DFT results

half-Heusler HfRhSb(111) slab, terminated by Hf over Rh, from the bulk band edges by r2SCAN → IP 3.82 eV
AlInO$_8$W$_2$(0001) slab (space group P-3m1, No. 164), terminated by half a plane of In over O, from the bulk band edges by HSE06 → electron affinity χ 2.05 eV
YbCuSi (space group P63/mmc) by r2SCAN → minimum copper–silicon bond distance d$_{min}$ 2.34 angstrom, minimum ytterbium–copper bond distance d$_{min}$ 3.05 angstrom
HfOS(110) slab (space group P2$_1$3, No. 198), terminated by S over HfOS, from the bulk band edges by r2SCAN → IP 6.78 eV
Li7TaO6 (space group R3), F on O's site, site 9b at 0.05 0.68 0.09 by r2SCAN with HSE06 band edges → unpaired electron count at charge +1 0.00, unpaired electron count at charge 0 1
NiAs-type CrSb(10-11) slab (space group P6$_3$/mmc, No. 194), terminated by Cr over Sb and, on the other side, terminated by Sb over Cr by r2SCAN → average surface formation energy 1.15 J/m², average isotropic surface stress (positive = tensile) 0.5 N/m
C (space group Fd-3m), interstitial C next to interstitial C by r2SCAN → E$_b$ (positive means attraction) for ($\mathrm{C_{i}}$–$\mathrm{C_{i}}$) (q = +1) formed from $\mathrm{C_{i}}$ (q = 0) + $\mathrm{C_{i}}$ (q = +1) 5.89 eV, E$_b$ (positive means attraction) for ($\mathrm{C_{i}}$–$\mathrm{C_{i}}$) (q = 0) formed from $\mathrm{C_{i}}$ (q = 0) + $\mathrm{C_{i}}$ (q = 0) 6.56 eV, E$_b$ (positive means attraction) for ($\mathrm{C_{i}}$–$\mathrm{C_{i}}$) (q = -1) formed from $\mathrm{C_{i}}$ (q = -1) + $\mathrm{C_{i}}$ (q = 0) 6.15 eV
InGaZnO4 (space group P2/m), N on O's site next to a vacancy of Zn, an ordered alloy by HSE06 (remark: the host may rearrange around N_O–v_Zn(+1); N_O–v_Zn can rearrange into a lower defect) → (+1/-2) transition level above the valence band 2.24 eV, (+1/-2) transition level below the conduction band 0.75 eV